{"formula": "gallium nitride", "sg": "P63mc, #186", "case": "recoil event initiated on the gallium sublattice, wurtzite-type, 192-atom supercell at 0 K, one trajectory, recoil atom 4-fold coordinated by N, launched with 29.7 eV along [0.91 -0.22 -0.69 -1], 48° from head-on with a bonding partner, N atom 4.5 Å along the launch line and 0.9 Å off it", "xc": "r2SCAN molecular dynamics", "kinetic energy of the struck atom (at 652.6 fs) [eV]": 0.02}
{"formula": "BN", "case": "recoiling B atom, hexagonal BN structure, bonded to 3 N, 192-atom cell at 0 K, at r2SCAN+rVV10's lattice, kicked about 3° off [0001], 88° from pointing at a bonded neighbour, on a line that passes 0.2 Å from the N atom 3.2 Å ahead, one trajectory after a recoil of 39.1 eV", "xc": "r2SCAN molecular dynamics", "kinetic energy of the struck atom (at 256.57 fs) [eV]": 0.28, "kinetic energy of the struck atom (at 385.86 fs) [eV]": 0.60}
{"formula": "aluminum fluoride", "case": "recoil event initiated on the fluorine sublattice, α-AlF3 structure, struck atom bonded to 2 Al, 176-atom cell, T = 0 K, recoil about 3° from one bond vector, aimed at that neighbour, 3° off the nearest bond vector, 124° to the c axis, passing 0.1 Å from the Al atom 1.8 Å ahead, one 56.3 eV recoil run", "xc": "r2SCAN molecular dynamics", "remark": "the pseudopotentials are a few % off in the closest collision", "kinetic energy of the struck atom (at 342.76 fs) [eV]": 0.17}